DFT results

Ba2SiGeO6 [P21]
functional: PBEsol
CBM effective mass: 0.43 mₑ